r2SCAN meta-GGA predicts that substitutional vanadium on the zinc site in zinc-blende ZnS (F-43m, cubic) has a Bader charge of the V atom (defect charge +1) of 1.54 e and a Bader charge of the V atom (defect charge 0) of 1.33 e.